A neutral Pt antisite on the Co site (PtCo) in CoPt<sub>4</sub> [I4/mmm, #139] (25-atom supercell) was studied in PBEsol, where its density of states within about 0.4 eV of the Fermi level equals 1.269 states/eV per atom, its spin polarisation near the Fermi level equals -14.80 % and its largest spin moment on one atom equals 1.975 μB.

The (11-20) surface of SrRuFeO6 [P312] (5.0 Å film) was studied in PBEsol+SOC, where its net moment equals 0.44 μB per atom.

Within HSE06, the (010) surface of R-niobia [C2/m, #12] (3.8 Å thick film) is found to have a calculated band gap of 4.28 eV. Experiment gives bulk Nb2O5 (U3O8 type) a band gap of 3.3 eV.

LuAuSi [P-6m2, #187] was studied in PBEsol, where its density of states within about 0.2 eV of the Fermi level equals 0.221 states/eV per atom.

ZrTi<sub>2</sub>Te<sub>6</sub> [P-31m, #162] was studied in r2SCAN, where its density of states within about 0.4 eV of the Fermi level equals 0.442 states/eV per atom.

As on the Si site (AsSi) in NbSiSe [P4/nmm, #129] (1 in every 8 substituted) was studied in HSE06+D3(BJ), where its density of states within about 0.4 eV of the Fermi level equals 0.339 states/eV per atom.

The (010) surface of Bi<sub>3</sub>SeS<sub>3</sub> [P2<sub>1</sub>/m, #11] (5.7 Å thick film) was studied in r2SCAN, where its surface energy equals 0.32 J/m².

Within PBEsol, TiV<sub>3</sub>Mo<sub>4</sub>Pd<sub>4</sub> [I4mm, #107] is found to have a transverse speed of sound in a polycrystal of 2.904 km/s and an elastic Debye temperature of 397.8 K.

A neutral In antisite on the Sc site (InSc) (site 1 of 4) in Sc<sub>4</sub>InAl<sub>2</sub>N<sub>7</sub> [Cm, #8] (42-atom cell, chemical potentials of the pure elements) was studied in HSE06 (remark: doubtful: it includes the strain energy of another functional's geometry), where its defect formation energy equals 4.97 eV.

The (010) surface of Ag<sub>2</sub>CuZn<sub>3</sub> [Cmmm, #65] (6.3 Å thick film) was studied in HSE12, where its work function equals 4.41 eV.

Within r2SCAN, a neutral Pd vacancy (site 2 of 3) in Y2Pd4Ga3Ge [P-4m2] (30-atom cell) is found to have a mean outward shift of the defect site's first shell of neighbours of -0.241 Å and a largest shift of a host atom of 0.261 Å.

The (110) surface of Ca<sub>5</sub>Mg<sub>4</sub>Y [P4/mmm, #123] (10.9 Å thick film) was studied in PBEsol (remark: doubtful), where its density of states within about 0.2 eV of the Fermi level equals 1.125 states/eV per atom.